Compound & Case & Method & Remark & Result \\
\hline
clean NiAl(110) surface after uptake of 4.3 Cl atoms/nm² & cell area 0.92 nm² & r2SCAN+rVV10 & - & ⟨q_Bader⟩ before modification, surface Al sites taking up 1 added Cl 1.51 e; mean atoms-in-molecules (AIM) Bader charge after the modification for surface Al having 1 added Cl in its coordination shell 1.86 e; avg. Al-Ni back bond length, surface before modification, intact bonds, surface Al with 1 added Cl 2.508 Å; mean Al–Ni back-bond length after modification, intact back bonds of surface Al bonded to 1 added Cl 2.495 Å \\
HCl-adsorbed a-HfO2 (15.1 HCl/nm², initially bare surface) & cell area 1.20 nm² & r2SCAN+rVV10 & a rebuilt layer, which a real surface needn't reach; one patch of a glass that a learned potential made & ⟨q_Bader⟩ before modification, surface O sites taking up 1 added H -1.33 e; mean atoms-in-molecules (AIM) Bader charge after the modification for surface O having 1 added H in its coordination shell -1.32 e; avg. O-Hf back bond length, surface before modification, intact bonds, surface O with 1 added H 2.123 Å; mean O–Hf back-bond length after modification, intact back bonds of surface O bonded to 1 added H 2.156 Å \\
HF-adsorbed fluorinated m-ZrO2(-111) (rearranged, with surface F, 0.8 HF/nm²) & cell area 1.33 nm² & r2SCAN+rVV10 & a rebuilt layer, which a real surface needn't reach & ⟨q_Bader⟩ before modification, surface Zr sites taking up 1 added F 2.83 e; mean atoms-in-molecules (AIM) Bader charge after the modification for surface Zr having 1 added F in its coordination shell 2.84 e; mean back-bond length before the modification step for surface zirconium that takes up 1 added F (only bonds to fluorine and oxygen that remain intact) 2.133 Å; ⟨d⟩ after modification (intact back bonds to F and O, surface Zr with 1 added F) 2.199 Å \\
AlN(10-10), with one OH on each top Al and one H on each top N, after adsorbing 6.5 HF per nm² & cell area 0.93 nm² & r2SCAN+rVV10 & a rebuilt layer, which a real surface needn't reach; the starting surface has a lower form & pre-modification mean Bader charge, lifted surface N bonded to 1 added H -2.09 e; mean Bader charge after the modification, lifted surface N bonded to 1 H of the added atoms -1.21 e; mean interatomic distance r(N–Al) in the unmodified structure for back bonds that remain intact when surface N binds 1 added H and is lifted 1.896 Å; average length of the intact N–Al back bonds after surface modification (lifted surface N bonded to 1 added H) 1.906 Å \\
clean InP(110) surface after uptake of 10.9 Cl atoms/nm² & cell area 1.47 nm² & r2SCAN+rVV10 & a rebuilt layer, which a real surface needn't reach & ⟨q_Bader⟩ before modification, surface In sites taking up 1 added Cl 0.93 e; mean atoms-in-molecules (AIM) Bader charge after the modification for surface In having 1 added Cl in its coordination shell 1.06 e; avg. In-P back bond length, surface before modification, intact bonds, surface In with 1 added Cl 2.563 Å; mean In–P back-bond length after modification, intact back bonds of surface In bonded to 1 added Cl 2.530 Å \\
initially bare NiSi(010), in the setting Pnma, whose b is the shortest axis, after adsorbing 21.3 H per nm² & 1.13 nm² cell & r2SCAN+rVV10 & a rebuilt layer, which a real surface needn't reach; the starting surface has a lower form & ⟨q_Bader⟩ before modification, surface Si sites taking up 1 added H 0.29 e; mean atoms-in-molecules (AIM) Bader charge after the modification for surface Si having 1 added H in its coordination shell 1.30 e; initial average length of the back bonds to nickel and silicon left intact by the modification, for surface silicon that binds 1 of the introduced hydrogen atoms 2.372 Å; post-modification mean length of intact back-bonds to Ni and Si at surface Si sites with 1 added H 2.331 Å \\
(10-10)-oriented β-Si3N4 with HCl adsorbed on its bare surface to an areal density of 0.8 nm⁻² & cell area 1.32 nm² & r2SCAN+rVV10 & a rebuilt layer, which a real surface needn't reach & ⟨q_Bader⟩ before modification, surface Si sites taking up 1 added Cl 3.12 e; mean atoms-in-molecules (AIM) Bader charge after the modification for surface Si having 1 added Cl in its coordination shell 3.19 e; avg. Si-N back bond length, surface before modification, intact bonds, surface Si with 1 added Cl 1.644 Å; mean Si–N back-bond length after modification, intact back bonds of surface Si bonded to 1 added Cl 1.719 Å \\
initially bare Si0.5Ge0.5(100), with buckled dimers (p(2×2)), after adsorbing 4.9 Br per nm² & cell area 1.23 nm² & r2SCAN+rVV10 & one random arrangement of the alloy & ⟨q_Bader⟩ before modification, surface Ge sites taking up 1 added Br 0.06 e; mean atoms-in-molecules (AIM) Bader charge after the modification for surface Ge having 1 added Br in its coordination shell 0.31 e; mean length of the intact back bonds to Ge, Si before the modification (surface Ge bonded to 1 Br of the added atoms) 2.500 Å; mean length of the intact back bonds to Ge, Si after the modification (surface Ge bonded to 1 Br of the added atoms) 2.453 Å \\
initially clean, siloxane-capped alpha-quartz SiO2(0001) after adsorption of 2.8 × 10¹⁴ HCl molecules/cm² & cell area 1.44 nm² & r2SCAN+rVV10 & a rebuilt layer, which a real surface needn't reach & pre-modification mean Bader charge, lifted surface Si bonded to 1 added Cl 3.35 e; mean Bader charge after the modification, lifted surface Si bonded to 1 Cl of the added atoms 3.30 e; mean interatomic distance r(Si–O) in the unmodified structure for back bonds that remain intact when surface Si binds 1 added Cl and is lifted 1.607 Å; average length of the intact Si–O back bonds after surface modification (lifted surface Si bonded to 1 added Cl) 1.610 Å \\
Mo(100) + 15.2 F/nm² (adsorbed on the bare surface) & cell area 0.79 nm² & r2SCAN+rVV10 & r2SCAN+rVV10's magnetism here may be an artefact & ⟨q_Bader⟩ before modification, surface Mo sites taking up 3 added F -0.10 e; mean atoms-in-molecules (AIM) Bader charge after the modification for surface Mo having 3 added F in its coordination shell 1.00 e; ⟨d(Mo–Mo)⟩ of the intact back bonds before modification for surface Mo bonded to 3 of the added F atoms 2.713 Å; final mean length of surviving Mo–Mo back bonds at surface Mo coordinated by 3 added F 2.879 Å \\
initially bare wurtzite ZnO(10-10) with 1.5 O per 100 Å² each replaced by 2 Cl & cell area 1.34 nm² & r2SCAN+rVV10 & - & ⟨q_Bader⟩ before modification, surface Zn sites taking up 1 added Cl 1.27 e; mean atoms-in-molecules (AIM) Bader charge after the modification for surface Zn having 1 added Cl in its coordination shell 1.26 e; avg. Zn-O back bond length, surface before modification, intact bonds, surface Zn with 1 added Cl 1.932 Å; mean Zn–O back-bond length after modification, intact back bonds of surface Zn bonded to 1 added Cl 1.970 Å \\
Si(110), with one H on each top Si atom, after adsorbing 0.8 HCl per nm² & 1.25 nm² cell & r2SCAN+rVV10 & a rebuilt layer, which a real surface needn't reach & ⟨q_Bader⟩ before modification, surface Si sites taking up 1 added Cl 0.67 e; mean atoms-in-molecules (AIM) Bader charge after the modification for surface Si having 1 added Cl in its coordination shell 0.50 e; ⟨d(Si–Si)⟩ of the intact back bonds before modification for surface Si bonded to 1 of the added Cl atoms 2.346 Å; final mean length of surviving Si–Si back bonds at surface Si coordinated by 1 added Cl 2.342 Å \\
clean RuAl(110) surface after uptake of 4.0 Cl atoms/nm² & cell area 1.00 nm² & r2SCAN+rVV10 & r2SCAN+rVV10's magnetism here may be an artefact & ⟨q_Bader⟩ before modification, surface Al sites taking up 1 added Cl 1.72 e; mean atoms-in-molecules (AIM) Bader charge after the modification for surface Al having 1 added Cl in its coordination shell 2.00 e; avg. Al-Ru back bond length, surface before modification, intact bonds, surface Al with 1 added Cl 2.574 Å; mean Al–Ru back-bond length after modification, intact back bonds of surface Al bonded to 1 added Cl 2.596 Å \\
GaN(0001), with OH on three in four of the top Ga atoms and H2O on the rest, after adsorbing 5.7 HCl per nm² & 1.05 nm² cell & r2SCAN+rVV10 & a rebuilt layer, which a real surface needn't reach; the polar slab has an unscreened field; the starting surface has a lower form & ⟨q_Bader⟩ before modification, surface Ga sites taking up 1 added Cl 1.74 e; mean atoms-in-molecules (AIM) Bader charge after the modification for surface Ga having 1 added Cl in its coordination shell 1.69 e; avg. Ga-N back bond length, surface before modification, intact bonds, surface Ga with 1 added Cl 1.947 Å; mean Ga–N back-bond length after modification, intact back bonds of surface Ga bonded to 1 added Cl 1.940 Å \\
clean (100) surface of cubic TaN after uptake of 1.3 O atoms/nm² & cell area 0.77 nm² & r2SCAN+rVV10 & a rebuilt layer, which a real surface needn't reach; the starting surface has a lower form & ⟨q_Bader⟩ before modification, surface Ta sites taking up 1 added O 1.90 e; mean atoms-in-molecules (AIM) Bader charge after the modification for surface Ta having 1 added O in its coordination shell 2.51 e; avg. Ta-N back bond length, surface before modification, intact bonds, surface Ta with 1 added O 2.220 Å; mean Ta–N back-bond length after modification, intact back bonds of surface Ta bonded to 1 added O 2.211 Å \\
Ir(100) + 3.4 H/nm² (adsorbed on the bare surface) & cell area 1.18 nm² & r2SCAN+rVV10 & - & ⟨q_Bader⟩ before modification, surface Ir sites taking up 2 added H -0.06 e; mean atoms-in-molecules (AIM) Bader charge after the modification for surface Ir having 2 added H in its coordination shell 0.08 e; ⟨d(Ir–Ir)⟩ of the intact back bonds before modification for surface Ir bonded to 2 of the added H atoms 2.673 Å; final mean length of surviving Ir–Ir back bonds at surface Ir coordinated by 2 added H 2.696 Å \\
Cu(110) + 5.6 N/nm² (adsorbed on the bare surface) & cell area 0.72 nm² & r2SCAN+rVV10 & a rebuilt layer, which a real surface needn't reach & ⟨q_Bader⟩ before modification, surface Cu sites taking up 1 added N -0.01 e; mean atoms-in-molecules (AIM) Bader charge after the modification for surface Cu having 1 added N in its coordination shell 0.25 e; ⟨d(Cu–Cu)⟩ of the intact back bonds before modification for surface Cu bonded to 1 of the added N atoms 2.498 Å; final mean length of surviving Cu–Cu back bonds at surface Cu coordinated by 1 added N 2.547 Å \\
initially bare bixbyite In2O3(111), after replacing 1.7 O per nm² by 2 Cl each & 1.78 nm² cell & r2SCAN+rVV10 & - & ⟨q_Bader⟩ before modification, surface In sites taking up 1 added Cl 1.92 e; mean atoms-in-molecules (AIM) Bader charge after the modification for surface In having 1 added Cl in its coordination shell 1.93 e; avg. In-O back bond length, surface before modification, intact bonds, surface In with 1 added Cl 2.196 Å; mean In–O back-bond length after modification, intact back bonds of surface In bonded to 1 added Cl 2.186 Å \\
MgO(100) (initially clean) + 0.7 HF(ads) per nm² & cell area 1.41 nm² & r2SCAN+rVV10 & - & ⟨q_Bader⟩ before modification, surface Mg sites taking up 1 added F 1.74 e; mean atoms-in-molecules (AIM) Bader charge after the modification for surface Mg having 1 added F in its coordination shell 1.75 e; avg. Mg-O back bond length, surface before modification, intact bonds, surface Mg with 1 added F 2.095 Å; mean Mg–O back-bond length after modification, intact back bonds of surface Mg bonded to 1 added F 2.184 Å \\
hydroxylated β-Ga2O3(010) (5.8 terminal and 5.8 bridging OH/nm²) after adsorption of 4.4 HF/nm² & cell area 1.37 nm² & r2SCAN+rVV10 & - & ⟨q_Bader⟩ before modification, surface Ga sites taking up 1 added F 2.00 e; mean atoms-in-molecules (AIM) Bader charge after the modification for surface Ga having 1 added F in its coordination shell 2.08 e; avg. Ga-O back bond length, surface before modification, intact bonds, surface Ga with 1 added F 1.937 Å; mean Ga–O back-bond length after modification, intact back bonds of surface Ga bonded to 1 added F 1.956 Å \\
Al(110) + 8.9 O/nm² (adsorbed on the bare surface) & cell area 0.90 nm² & r2SCAN+rVV10 & a rebuilt layer, which a real surface needn't reach & pre-modification mean Bader charge, lifted surface Al bonded to 4 added O 0.00 e; mean Bader charge after the modification, lifted surface Al bonded to 4 O of the added atoms 2.54 e; mean Al–Al back-bond length before modification (intact bonds, lifted surface Al bonded to 4 added O) 2.783 Å; bond length d_avg after modification (unbroken backbonds to Al neighbors, lifted surface Al coordinated to 4 added O) 2.781 Å \\
pristine rutile TiO2(110) after adsorption of 7.8 HBr/nm² & cell area 1.15 nm² & r2SCAN+rVV10 & sensitive to the slab's thickness & ⟨q_Bader⟩ before modification, surface Ti sites taking up 1 added Br 2.33 e; mean atoms-in-molecules (AIM) Bader charge after the modification for surface Ti having 1 added Br in its coordination shell 2.28 e; avg. Ti-O back bond length, surface before modification, intact bonds, surface Ti with 1 added Br 1.911 Å; mean Ti–O back-bond length after modification, intact back bonds of surface Ti bonded to 1 added Br 1.996 Å \\
Pt(111) + 30.0 H/nm² (adsorbed on the bare surface) & cell area 0.80 nm² & r2SCAN+rVV10 & a rebuilt layer, which a real surface needn't reach; r2SCAN+rVV10's magnetism here may be an artefact & pre-modification mean Bader charge, lifted surface Pt bonded to 6 added H -0.05 e; mean Bader charge after the modification, lifted surface Pt bonded to 6 H of the added atoms 0.21 e; mean Pt–Pt back-bond length before modification (intact bonds, lifted surface Pt bonded to 6 added H) 2.776 Å; bond length d_avg after modification (unbroken backbonds to Pt neighbors, lifted surface Pt coordinated to 6 added H) 2.799 Å \\
Rh(100) + 27.9 O/nm² (adsorbed on the bare surface) & cell area 1.15 nm² & r2SCAN+rVV10 & a rebuilt layer, which a real surface needn't reach; its electronic state is in doubt & ⟨q_Bader⟩ before modification, surface Rh sites taking up 6 added O -0.04 e; mean atoms-in-molecules (AIM) Bader charge after the modification for surface Rh having 6 added O in its coordination shell 1.43 e; ⟨d(Rh–Rh)⟩ of the intact back bonds before modification for surface Rh bonded to 6 of the added O atoms 2.675 Å; final mean length of surviving Rh–Rh back bonds at surface Rh coordinated by 6 added O 2.859 Å \\
SnO2(110) (rutile, initially clean) following 1:2 O-to-Cl exchange of 7.0 O/nm² & cell area 1.29 nm² & r2SCAN+rVV10 & a rebuilt layer, which a real surface needn't reach; sensitive to the slab's thickness & pre-modification mean Bader charge, lifted surface Sn bonded to 5 added Cl 2.57 e; mean Bader charge after the modification, lifted surface Sn bonded to 5 Cl of the added atoms 2.08 e \\
Ru(0001) + 1.3 Br/nm² (adsorbed on the bare surface) & cell area 0.76 nm² & r2SCAN+rVV10 & - & ⟨q_Bader⟩ before modification, surface Ru sites taking up 1 added Br -0.06 e; mean atoms-in-molecules (AIM) Bader charge after the modification for surface Ru having 1 added Br in its coordination shell 0.04 e; ⟨d(Ru–Ru)⟩ of the intact back bonds before modification for surface Ru bonded to 1 of the added Br atoms 2.656 Å; final mean length of surviving Ru–Ru back bonds at surface Ru coordinated by 1 added Br 2.673 Å \\
OH-terminated a-Al2O3 with 0.9 HCl/nm² adsorbed (rearranged structure) & cell area 1.11 nm² & r2SCAN+rVV10 & a rebuilt layer, which a real surface needn't reach; one patch of a glass that a learned potential made & ⟨q_Bader⟩ before modification, surface O sites taking up 1 added H -1.71 e; mean atoms-in-molecules (AIM) Bader charge after the modification for surface O having 1 added H in its coordination shell -1.49 e; avg. O-Al back bond length, surface before modification, intact bonds, surface O with 1 added H 1.877 Å; mean O–Al back-bond length after modification, intact back bonds of surface O bonded to 1 added H 1.868 Å \\
initially bare amorphous InGaZnO4, after adsorbing 1.7 HCl per nm² & 1.16 nm² cell & r2SCAN+rVV10 & a rebuilt layer, which a real surface needn't reach; one patch of a glass that a learned potential made & ⟨q_Bader⟩ before modification, surface Zn sites taking up 1 added Cl 1.28 e; mean atoms-in-molecules (AIM) Bader charge after the modification for surface Zn having 1 added Cl in its coordination shell 1.30 e; avg. Zn-O back bond length, surface before modification, intact bonds, surface Zn with 1 added Cl 1.903 Å; mean Zn–O back-bond length after modification, intact back bonds of surface Zn bonded to 1 added Cl 1.965 Å \\
MoS2 nanosheet one layer thick, carrying 11.5 Cl adatoms per square nanometre & cell area 1.40 nm² & r2SCAN+rVV10 & a rebuilt layer, which a real surface needn't reach & pre-modification mean Bader charge, lifted surface S bonded to 1 added Cl -0.66 e; mean Bader charge after the modification, lifted surface S bonded to 1 Cl of the added atoms 0.33 e \\